| formula | space group | case | functional | remark | result |
|---|---|---|---|---|---|
| HfZrO4 | P-1 | lithium at the zirconium position (Li_{Zr}), ordered alloy, elemental reference states for all atomic chemical potentials | r²SCAN with HSE06 band edges | an unsure finite-size correction; not checked against measurements | formation energy ΔE_f with the Fermi level at the center of the bandgap 7.35 eV; defect charge state q (E_F at midgap) -3 e |
| AlN | P63mc | ordered alloy with C on 1 of 8 Al sites, wurtzite structure, neutral Al7CN8 cell of symmetry Cm, in shear on (10-10) along [-12-10], other stresses relaxed | HSE06 on r²SCAN geometries | the cell distorts with no load, and only one orientation of that was followed; on a coarse k-mesh that may miss the band edges | HOMO–LUMO gap at the maximum r2SCAN stress (zero if the dopant introduces carriers) 2.21 eV |
| hexagonal La2O3 | - | carbon at the lanthanum position (C_{La}), total magnetic moment 2 μB for q = -3 and 1 μB for q = -4 | HISS | the same atoms are lower as another defect; such values missed their lab check | E_rel (q = -3, from the q = -4 geometry) 1.11 eV; Huang–Rhys factor S for relaxation in charge state -3 from the geometry of charge state -4 39; effective vibrational quantum ħΩ at charge -3 along the generalized coordinate Q between charge states -3 and -4 24 meV; E_rel (q = -4, from the q = -3 geometry) 1.08 eV; Huang–Rhys factor S for relaxation in charge state -4 from the geometry of charge state -3 34; effective vibrational quantum ħΩ at charge -4 along the generalized coordinate Q between charge states -3 and -4 26 meV |
| Ga on As's site near the interface of HfO2 on GaAs(110) | - | 3.1 Å into the GaAs from interface 1, the upper (110) face of GaAs against HfO2, at a site bonded to 4 Ga | TASK | one site in one model; includes a wider rearrangement of the stack; not converged with the cell's size; the same calculation in HSE06 missed its lab check | effective correlation energy U_eff at charge state +1 0.23 eV |
| CCCH2CH2CH(O)CO* fragmentation step giving CCCH2CH2CHO* + CO* on an Ir(100) slab | - | - | rev-vdW-DF2 | not checked against measurements | Δ_rE for separately adsorbed species -1.09 eV |
| gas-phase reaction Ag(Me-amd) → Ag + Me-amd | - | Me-amd: N,N'-dimethylacetamidinato | a collision-limit estimate on CCSD(T)//PBE0-D3(BJ) | not checked against measurements; the program warned about an electronic state | log10 k_∞ (s⁻¹), upper bound, 200 °C -5.2; log10 k_∞ (s⁻¹), upper bound, 300 °C -1.5; log10 k_∞ (s⁻¹), upper bound, 400 °C 1.2 |
| reaction Hf(N(CH3)2)4(NH2)* + H* → Hf(N(CH3)2)3(NH2)* + HN(CH3)2* on Hf/N-terminated HfN(100) | - | - | harmonic transition-state theory on r²SCAN+rVV10//rev-vdW-DF2 | the same calculation in rev-vdW-DF2 missed its lab check on barriers; a much lower path may exist | log10 of the forward rate constant in site⁻¹ s⁻¹ at 200 °C and unit coverages -10.9; log10 of the forward rate constant in site⁻¹ s⁻¹ at 300 °C and unit coverages -6.7; log10 of the forward rate constant in site⁻¹ s⁻¹ at 400 °C and unit coverages -3.7; base-10 logarithm of the per-site reverse rate constant in s⁻¹ at 300 °C and unit coverages -3.6 |
| OsAl | Pm-3m | tin diffusion via vacancies, substituting for Al, as a complex with a vacant Al site | r2SCAN meta-GGA | not checked against measurements; in the lowest pair an atom of Os has filled the Al vacancy and left its own site empty | vacancy–solute binding energy, positive for attraction 0.51 eV |
| monoclinic ZrO2 | P21/c | scandium-vacancy pair (Sc_{Zr}–V_{O}), net charge 0, electron spin 1/2, host O site with 3 bonds to Zr averaging 2.09 Å, symmetry close to C1 | r²SCAN on HSE06 geometries | - | sum of O atomic spin populations 0.30 electrons; sum of Sc atomic spin populations 0.12 electrons; sum of Zr atomic spin populations 0.57 electrons |
| aqueous H2O2 oxidation, with HCl participating, of the Ge–Si bond in a cluster mimicking SiGe (GeH(SiH3)(OH)-SiH3) | - | 3 additional explicit water molecules, 1 M preassociated etchant, stepwise oxidation | r²SCAN-D4/SMD//B3LYP-D4 | this method missed its lab check | ΔG of the product complex vs. separated reactants (25 °C) -441.3 kJ mol⁻¹ |
| reactant complex of the gas-phase oxidative addition Ir(hfac)(CO)2 + N2H4 → Ir(hfac)(NH2)2(CO)2 | - | singlet; hfac: hexafluoroacetylacetonate | r²SCAN-D4//ωB97X-D3(BJ) | not checked against measurements | H_rel (298 K, separated reactants as zero) -34.7 kJ mol⁻¹ |
| indium zinc oxide (amorphous, 1 In per 2 Zn) | - | Zn atom (bonded to 5 O; 3.35 Å from the defect) at interstitial H (charge +1; as a hydroxyl; nearest metals Zn at 2.3 Å, In at 2.7 Å, Zn at 2.8 Å, In at 2.9 Å and Zn at 3.0 Å) | r2SCAN meta-GGA | such values missed their lab check; a learned potential made the glass; includes a lasting rearrangement of the glass | ⁶⁷Zn NQCC (C_Q) -13.3 MHz; asymmetry η_Q of the quadrupole coupling tensor 0.61 |
| the reaction RuCl4* + Al* → RuCl3* + AlCl* on Al/Ru-terminated RuAl(110) | - | - | harmonic transition-state theory on rev-vdW-DF2 | this method missed its lab check on barriers | log10 of the forward rate constant in site⁻¹ s⁻¹ at 200 °C and unit coverages 7.2; log10 of the forward rate constant in site⁻¹ s⁻¹ at 300 °C and unit coverages 8.3; log10 of the forward rate constant in site⁻¹ s⁻¹ at 400 °C and unit coverages 9.1; base-10 logarithm of the per-site reverse rate constant in s⁻¹ at 300 °C and unit coverages 6.8 |
| 3C-SiC | - | aluminum-boron pair (Al_{Si}–B_{Si}), 3C polytype, charge -1, Cs symmetry, local vibrational mode: the highest of 2, mainly a stretch of C-B, in a phonon gap | r2SCAN meta-GGA | its lab check passed, but had no case like this | ν_harm 701 cm⁻¹; harmonic vibrational frequency with the defect's ¹¹B replaced by ¹⁰B 707 cm⁻¹; ω_harm (one ¹²C → ¹³C, 1.73 Å from defect B) 685 cm⁻¹ |
| theta-Al2O3 | C2/m | N on O's site, on the O site with 3 Al neighbours at a mean 1.83 Å, net spin 1 μB at charge +2 and 0 μB at charge +1, in a metastable form at charge +1 | HISS | such values missed their lab check | PL band width W(0 K) for electron capture by the +2 state 0.70 eV |
| (101) surface of α-cristobalite SiO2 with a single-silanol density of 4.9 nm⁻² | - | surface O atom (bonded to Si, and to Mo of the adsorbate; 0.3 Å below the adsorbate-free surface's top heavy atom) beside the adsorbed product of the step O-MoCl4* + H2O2 → O-MoCl3(OOH)* + HCl (earlier: MoCl5 binds at O-H and loses Cl as HCl), adsorbate coverage of 0.61 per nm² | PBEsol ΔSCF on r²SCAN+rVV10 geometries | its lab check passed, but had no case like this; the product may have lower forms | O 1s core ionization energy (relative to the vacuum level of the surface with no adsorbate, calibrated using one experimental peak) 537.90 eV; E_B(O 1s) − E_B(substrate O 1s) -0.04 eV |
| a Si dangling bond (backed by three O) near the interface of SiO2 on Si0.75Ge0.25(110) strained to Si | - | 4.3 Å into the amorphous SiO2 from interface 2, total charge 0, reaction: Si-H + H′2 → Si-H′ + HH′ | RPBE + transition-state theory with a kT/h prefactor | one path at one site in one model; the same calculation in HSE06 missed its lab check | log10(k_f/s⁻¹) with zero-point energy correction at 125 °C -18.6; log10(k_f/s⁻¹) with zero-point energy correction at 400 °C -5.5; log10(k_reverse [s⁻¹]) at 125 °C, incl. ZPE -16.7; log10(k_reverse [s⁻¹]) at 400 °C, incl. ZPE -4.3 |
| interstitial H in amorphous In-Al oxide (In:Al = 2:1) | - | charge -1, as a hydroxyl whose O is bonded to In at 2.14 Å, In at 2.21 Å, In at 2.38 Å, with the next O 1.75 Å from H | r2SCAN meta-GGA | a learned potential made the glass; this method's wavenumbers just missed their lab check | harmonic ν(O-H) 3232 cm⁻¹; R_O-H 0.989 Å; H Bader charge 0.62 e |
| alpha-SnO | - | potassium-hydrogen pair (K_{Sn}–H_{i}), charge 0, C1 but nearly Cs symmetry, local vibrational mode: the highest of 3, mainly a stretch of O-H | r2SCAN meta-GGA | the structure may be metastable in r2SCAN | fraction of the mode's kinetic energy localized on the defect's H atom 0.94; mode kinetic energy fraction on O at 0.98 Å from the defect's H 0.06; angle of the mode eigenvector to the crystallographic c axis at the defect's hydrogen atom 41 deg |
| reaction Rh(Me-amd)(CO)2* + O* → Rh(CO)2* + CH3NC(CH3)(O)NCH3* on Rh(111) precovered with 10.2 O per nm² | - | 1.57 nm² cell, Me-amd: N,N'-dimethylacetamidinate | optB88-vdW//rev-vdW-DF2 | the same calculation in rev-vdW-DF2 missed its lab check on clean surfaces' barriers; the barrier may be too high, as the path starts above the reactants' lowest state; DFT didn't follow the whole path; the clean surface's cell may differ in width; the clean surface's value is doubtful | transition-state energy relative to that on the clean surface, both referenced to the gas phase 5.33 eV |
| a-HfO2 with F coverage of 6.7 nm⁻² | - | Hf atom (bonded to 4 Cl, and to 2 F of the surface) of intact adsorbed HfCl4, adsorbate coverage of 0.84 per nm² | r²SCAN ΔSCF on r²SCAN+rVV10 geometries | its lab check passed, but had no case like this; one small patch, and a learned potential made the glass; the surface is metastable, as it has a lower form; its calibration, in a metal, may not carry over; a bond of the surface opens; less sure for a transition metal in a compound | Hf 4f7/2 core ionization energy (relative to the vacuum level of the surface with no adsorbate, calibrated using one experimental peak) 22.89 eV |
| one Hf atom on substrate-free graphene with a V_6 hole (one C6 ring removed) and one F attached to each of its 6 rim atoms | - | - | r²SCAN+rVV10 | this method missed its lab check; a lower state that displaces an atom of the sheet isn't counted | E_ads at the most favorable site, referenced to the isolated atom, positive for binding 2.17 eV; relative energy of the deepest site (zero: Hf atom in its bulk) 4.52 eV; lowest-energy-site energy with respect to an adatom on the pristine monolayer -0.53 eV |
| the aqueous cleavage of the Ge-Ge bond of GeH3-GeH3 (a cluster model of germanium) by F⁻ with NH4⁺ | - | 3 further explicit waters, etchant at 1 mol/L, its parts already together, direct path with no adduct | PBE0-D3(BJ)/SMD//B3LYP-D4 | this method missed its lab check; the change with temperature is unreliable; ωB97M-V's barriers for Ge and SiGe are far above those from measured etch rates | log10 of the Eyring rate constant per bond (s⁻¹) at 80 °C and 1 M preassociated etchant -10.8 |
| Ru(C6H6)(chd) adsorbed on Ru(10-15) precovered with 5.9 NH per nm² | - | 1.69 nm² cell, chd: 1,3-cyclohexadiene | RPBE//rev-vdW-DF2 | the same calculation in rev-vdW-DF2 missed its lab check on clean surfaces; the layer rearranges into a higher form than its reference, and a lower one may exist; an adsorbate's ring lies on the surface, and has nearly left its metal; an adsorbed state may be short-lived; the search may have missed a lower arrangement of the layer | change in adsorption energy relative to the clean surface (positive = weaker binding) 1.66 eV |
| ZnO | - | sulfur-vacancy pair (S_{O}–V_{Zn}), charge -1, spin 1/2, about Cs symmetry, nucleus: Zn with 3 O at 1.94 to 1.96 Å and 1 S at 2.31 Å, 2.31 Å from the atom with the most spin | DD-PBE0 on HSE06 geometries | this charge is never the stable one | ⁶⁷Zn electric quadrupole coupling e²qQ/h 14.3 MHz; atomic spin population (Voronoi partitioning) 0.022 electrons |
| intermediate in the aqueous cleavage of the Ge-O bond of Ge(GeH3)(OH)2-OGeH3 (a cluster model of germanium's native oxide) by OH⁻ | - | 3 further explicit waters, etchant at 1 mol/L, associative path; at this point: adduct | ωB97M-V/SMD//B3LYP-D4 | - | Ge(central)–O(leaving) Wiberg index 0.49; net atomic charge of the germanium centre from intrinsic atomic orbitals 1.34 e; intrinsic atomic orbital (IAO) charge of the departing oxygen -0.92 e |
| MgZnO2 in space group Pmc2₁ doped to 2.6×10²¹ cm⁻³ with W on the Mg sublattice (12.5% of sites) | - | ordered alloy supercell, periodic charge-neutral doping, pristine r2SCAN lattice constants, SOC not included | r2SCAN meta-GGA | not checked against measurements; the host is distorted throughout the cell | energy separation of filled and empty bands in the doped crystal at the calculated k-points 1.107 eV |
| Mg3CdTe4 | P-43m | germanium at the tellurium position (Ge_{Te}), alloy with an ordered atomic arrangement | DD-RSH-CAM | - | distance between Ge and its nearest neighbor Te in the +4 charge state 2.76 Å; Δr(Ge) from the lattice site, q = +4 2.34 Å; distance between Ge and its nearest neighbor Cd in the +2 charge state 2.57 Å; Δr(Ge) from the lattice site, q = +2 2.32 Å; distance between Ge and its nearest neighbor Cd in the +1 charge state 2.91 Å; Δr(Ge) from the lattice site, q = +1 0.09 Å |
| the aqueous cleavage of the Si-B bond of Si(OH)3-BH3⁻ (a cluster model of boron-doped silicon) by F⁻ | - | 3 further explicit waters, etchant at 1 mol/L, an alternative to the lowest path found, direct path with no adduct | LC-ωPBE-D3(BJ)/SMD//B3LYP-D4 | this method missed its lab check; continuum solvation is poor at so high a charge | Gibbs free energy of activation ΔG‡ at 25 °C for the greatest climb from the reactants or any previously reached minimum 153.7 kJ mol⁻¹ |
| IrO2 | P42/mnm | palladium at the iridium position (Pd_{Ir}), chemical-potential range limited by precipitation of the pure elements or by vacancies forming spontaneously, without other compounds as competing phases | PBEsol on r²SCAN geometries | not checked against measurements | heat of solution of bulk palladium at the Ir-rich limit 1.31 eV; heat of solution of bulk palladium at the O-rich limit -1.35 eV |
| diffusion of the interstitial H in bulk WC-type TaN | - | - | r2SCAN meta-GGA | not checked against measurements | E_m 2.13 eV |
| WC | P-6m2 | interstitial fluorine (F_{i}), energetically preferred site, F with 3 W and 6 C neighbors | r2SCAN meta-GGA | - | F LVM energy (lowest of 3 modes, fixed host) 44 meV; ħω_2 of F in the frozen host (ω_1 ≤ ω_2 ≤ ω_3) 102 meV; ħω_max of the three F modes (fixed host) 102 meV |